Calculated properties

InGa₂PSb₂(010) surface (space group Cm), film 8.5 angstroms in thickness by DFT-r2SCAN -> surface energy 0.50 J/m²
U₂SbN₂(11-20) surface (space group P-3m1), film 3.8 angstroms in thickness by DFT-r2SCAN -> surface energy 1.10 J/m²
LiYbCu₂P₂(10-10) surface (space group P-3m1), film 3.4 angstroms in thickness by DFT-PBEsol -> surface energy 1.68 J/m²
LuAu4 (space group I4/m), (100) surface, 9.9 Å film by DFT (LDA) (remark: doubtful: it includes the strain energy of another functional's geometry) -> surface energy 1.72 J/m²
Hf₅Co₄Zn(110) surface (space group P4/mmm), film 6.7 angstroms in thickness by DFT-PBEsol -> surface energy 1.87 J/m²
Hf₄NiGe(100) surface (space group I422), film 9.7 angstroms in thickness by PET-OMat-S (machine-learned potential) -> surface energy 1.94 J/m²
alpha-Sr₂CrO₄(001) surface (space group I4/mmm), film 18.8 angstroms in thickness by DFT (LDA) (remark: doubtful: it includes the strain energy of another functional's geometry) -> surface energy 0.81 J/m²
TaNb₂W₈(001) surface (space group C2/m), film 13.7 angstroms in thickness by N12 (remark: doubtful: it includes the strain energy of another functional's geometry) -> surface energy 3.78 J/m²
NiBiO₄(100) surface (space group I4₁md), film 10.0 angstroms in thickness by DFT-HSE06 (remark: doubtful: it includes the strain energy of another functional's geometry) -> surface energy 0.73 J/m²
Ti6Bi2N (space group P-3m1), (0001) surface, 14.4 Å film by DFT-PBEsol -> surface energy 1.58 J/m²
La₆Co₂Ni(11-20) surface (space group P-31m), film 10.3 angstroms in thickness by mBEEF (remark: doubtful: it includes the strain energy of another functional's geometry) -> surface energy 0.75 J/m²
MoSi2-type Ti₂Pd(101) surface (space group I4/mmm), film 14.7 angstroms in thickness by DFT (LDA) (remark: doubtful: it includes the strain energy of another functional's geometry) -> surface energy 2.38 J/m²
Ni(110) surface (space group Fm-3m), film 6.1 angstroms in thickness by MACE-MPA-0 (machine-learned potential) -> surface energy 3.04 J/m² [measured: Ni (Fm-3m): mean surface energy = 2.28 J/m² (solid-vapor surface)]
Sr₂UCu₂S₅(010) surface (space group C2/m), film 5.9 angstroms in thickness by DFT-HSE06 (remark: doubtful: it includes the strain energy of another functional's geometry) -> surface energy 0.91 J/m²
Au₅Ag₄Al(110) surface (space group P4/mmm), film 6.2 angstroms in thickness by DFT (LDA) (remark: doubtful: it includes the strain energy of another functional's geometry) -> surface energy 1.52 J/m²
Ta2W (space group P-3m1), (0001) surface, 8.5 Å film by optB88-vdW (remark: doubtful: it includes the strain energy of another functional's geometry) -> surface energy 2.95 J/m²
PtAg(110) surface (space group P4/nmm), film 3.9 angstroms in thickness by DFT-r2SCAN -> surface energy 1.62 J/m²
Ag₃Br₂Cl₂(100) surface (space group P-1), film 7.8 angstroms in thickness by vdW-DF2 -> surface energy 0.32 J/m²
HfZn₈(100) surface (space group I4/mmm), film 8.3 angstroms in thickness by DFT-r2SCAN -> surface energy 1.05 J/m²
AuCu₅(10-10) surface (space group P-62m), film 15.6 angstroms in thickness by HSEsol (remark: doubtful: it includes the strain energy of another functional's geometry) -> surface energy 1.55 J/m²
TiNb(110) surface (space group I4/mmm), film 14.7 angstroms in thickness by DFT-r2SCAN -> surface energy 2.04 J/m²
Cu₃Al(0001) surface (space group P6₃/mmc), film 8.4 angstroms in thickness by DFT-PBEsol -> surface energy 1.56 J/m²
Ta₂AlC MAX phase(10-10) surface, film 13.3 angstroms in thickness by BEEF-vdW (remark: doubtful: it includes the strain energy of another functional's geometry) -> surface energy 3.11 J/m²
SrNbNO₂(100) surface (space group I4cm), film 8.3 angstroms in thickness by DFT-r2SCAN -> surface energy 1.30 J/m²
Cs2Cd2SnTe4 (space group C2/m), (010) surface, 7.0 Å film by DFT-HSE06 -> surface energy 0.29 J/m²
AuHgS (space group C2/m), (001) surface, 12.9 Å film by DFT-r2SCAN -> surface energy 0.73 J/m²
Ga₂Ti₂O₇(010) surface (space group P2₁/c), film 14.7 angstroms in thickness by MACE-MPA-0 (machine-learned potential) -> surface energy 0.80 J/m²
Sr₃AsBi(100) surface (space group Pmmn), film 7.2 angstroms in thickness by DFT-HSE06 -> surface energy 0.70 J/m²
Na3Ba3PBi2 (space group P-62m), (10-10) surface, 14.5 Å film by DFT-r2SCAN -> surface energy 0.61 J/m²
Ag₂GeSTe₂(010) surface (space group Cmc2₁), film 10.9 angstroms in thickness by PET-OMAD-S (machine-learned potential) -> surface energy 0.21 J/m²
Zr₂RuGe₂(100) surface (space group P4/mbm), film 9.7 angstroms in thickness by DFT-r2SCAN -> surface energy 2.01 J/m²
Y₂Pt₂In(100) surface (space group P4/mbm), film 7.7 angstroms in thickness by WC (remark: doubtful: it includes the strain energy of another functional's geometry) -> surface energy 1.65 J/m²